Simulation summary

According to DFT-r2SCAN, polar o-ZrO$_2$ co-doped with cation-site La (6.25%) and anion-site Cl (3.12%) (zero external stress, random alloy modelled by one Zr$_{30}$La$_2$O$_{62}$Cl$_2$ SQS) (remark: not checked against measurements) has a lattice constant a of 5.352 Å, a b-axis lattice parameter of 5.140 Å and a c lattice parameter of 5.164 Å.

At the DFT-PBEsol level, ZrO$_2$:(Ge,Sn) in the polar Pca2₁ phase, on 6.25% and 6.25% of cation sites respectively (zero external stress, random alloy modelled by one Zr$_{28}$Ge$_2$Sn$_2$O$_{64}$ SQS) (remark: not checked against measurements) shows a lattice constant a of 5.297 Å, a b-axis lattice parameter of 5.028 Å and a c lattice parameter of 5.064 Å.

According to DFT-PBEsol, Ca-doped polar orthorhombic Hf$_{0.75}$Zr$_{0.25}$O$_2$ (Pca2₁) with Ca on 6.25% of cation sites and charge-compensating vacancies on 3.12% of O sites (zero external stress, random alloy modelled by one Hf$_{23}$Zr$_7$Ca$_2$O$_{62}$ SQS) (remark: not checked against measurements) has a lattice constant a of 5.244 Å, a b-axis lattice parameter of 5.029 Å and a c lattice parameter of 5.089 Å.

According to DFT-r2SCAN, planar-constrained hexagonal h-ZnO with 8.33% of the cations replaced by Na and 8.33% by Sc (zero external stress, random alloy modelled by one Zn$_{40}$Na$_4$Sc$_4$O$_{48}$ SQS) (remark: not checked against measurements) has a lattice constant a of 3.468 Å and a c lattice parameter of 4.466 Å.

At the r2SCAN+rVV10 level, a perovskite CaTiO$_3$/CaHfO$_3$ (111) superlattice (2+2 cation planes per period, relaxed, P1c1, axes of the pseudocubic cell with a ≤ b ≤ c) (remark: not checked against measurements) shows an a of 3.887 Å, a unit cell parameter b of 3.900 Å, a unit cell parameter c of 3.900 Å, a V$_{cell}$/Z of 59.11 Å3, an average M–X–M angle between connected octahedra of 149.8 degrees and a max. cell-angle deviation from 90° of 1.5 degrees.

According to DFT-PBEsol, Mg-substituted ZnS in the zinc blende structure, with a Mg cation site fraction of 16.7% (zero external stress, random alloy modelled by one Zn$_{40}$Mg$_8$S$_{48}$ SQS) (remark: not checked against measurements) has a lattice constant a of 5.405 Å.

At the DFT (LDA) level, wurtzite ZnO doped with 33.3% Co on the cation sites (zero external stress, random alloy modelled by one Zn$_{32}$Co$_{16}$O$_{48}$ SQS) (remark: not checked against measurements; an electronic state is unsure) shows a lattice constant a of 3.161 Å and a c lattice parameter of 5.123 Å.

At the r2SCAN+rVV10 level, wurtzite GaN with Ca on 4.17% of the cation sites and Sn on 4.17% of the cation sites (stress-free, one quasi-random Ga44Ca2Sn2N48 cell) (remark: not checked against measurements) shows a lattice constant a of 3.214 Å and a c lattice parameter of 5.218 Å.